crystal	symmetry	functional	V (MLIP-relaxed) [Å³/atom]	MLIP formation energy of the MLIP-relaxed structure [eV/atom]	distance to the convex hull for the structure optimised solely with a machine-learnt potential [meV per atom]
CsNi2MoTe3	P21/m	a learned potential, which relaxed it where DFT didn't	26.27	-0.379	126
MgFe₃CoP₁₂	R3̄	a learned potential, which relaxed it where DFT didn't	13.62	-0.428	84
HgNbO₃	C2/m	a learned potential, which relaxed it where DFT didn't	17.04	-2.100	39
LaBe₂As₂	P3̄m1	a learned potential, which relaxed it where DFT didn't	18.29	-0.758	73
GeOsS	Pmn21	the learned potential PET-MAD, at its own relaxed structure and not DFT's	16.09	-0.319	-48
La₃Lu₄Pd₂Ag₃	P4/mmm	a learned potential, which relaxed it where DFT didn't	24.17	-0.444	17
BiIrTe₃	R3m	the learned potential PET-MAD, at its own relaxed structure and not DFT's	28.65	-0.223	97
HfTiPdH₂	I4mm	a learned potential, which relaxed it where DFT didn't	11.43	-0.517	63
LiTi₂Sb	Fm3̄m	a learned potential, which relaxed it where DFT didn't	17.03	-0.176	343
SrBe₂SiP	I4mm	a learned potential, which relaxed it where DFT didn't	17.02	-0.412	142
Ca₂OsH₇	Fmm2	a learned potential, which relaxed it where DFT didn't	10.06	-0.369	208
NaSb	P4/mmm	a learned potential, which relaxed it where DFT didn't	25.06	-0.374	29
NbWCN	P3m1	a learned potential, which relaxed it where DFT didn't	10.56	-0.621	112
Rh₆SnBiAs₃	P6̄m2	the learned potential PET-MAD, at its own relaxed structure and not DFT's	16.38	-0.417	74
Rb₂BeTiO₄	Cmc2₁	a learned potential, which relaxed it where DFT didn't	15.97	-2.695	57
Ca₂Mg₂Hg	I4/mmm	a learned potential, which relaxed it where DFT didn't	27.32	-0.274	48
K₂Nb₂P₂H	I4/mmm	a learned potential, which relaxed it where DFT didn't	19.87	-0.483	227
CsAuBr₆	R3̄	the learned potential PET-MAD, at its own relaxed structure and not DFT's	33.48	-0.544	133
KBaTeCl₂	P4/nmm	a learned potential, which relaxed it where DFT didn't	31.76	-2.130	99
TlRhO₃	R3c	a learned potential, which relaxed it where DFT didn't	11.45	-0.836	32
TaRuZn	P4/mmm	a learned potential, which relaxed it where DFT didn't	15.02	-0.257	75
Lu₂IrI₂	P3̄m1	a learned potential, which relaxed it where DFT didn't	29.49	-1.129	141
ScNb₄GaSi₂	Fmm2	a learned potential, which relaxed it where DFT didn't	16.69	-0.606	51
iridium dioxide (IrO₂)	Pbcn	a learned potential, which relaxed it where DFT didn't	10.37	-0.808	75
MgCuGaAl₄	P4/mmm	the learned potential PET-MAD, at its own relaxed structure and not DFT's	16.70	-0.013	126
Li8LuGa	R-3m	a learned potential, which relaxed it where DFT didn't	19.14	0.030	161
TiBeC	P6̄m2	a learned potential, which relaxed it where DFT didn't	8.58	-0.643	-8
Nb₆Sn₂B	P6̄2m	a learned potential, which relaxed it where DFT didn't	17.44	-0.338	56
Sc₂GaS₂	P4/nmm	a learned potential, which relaxed it where DFT didn't	18.38	-1.619	123
HfTe₂O₆	P3	the learned potential PET-MAD, at its own relaxed structure and not DFT's	15.59	-1.919	48
Ti₃NiB₄	P6̄m2	a learned potential, which relaxed it where DFT didn't	9.98	-0.757	118
NaPt₂SiP	I4mm	a learned potential, which relaxed it where DFT didn't	16.22	-0.490	138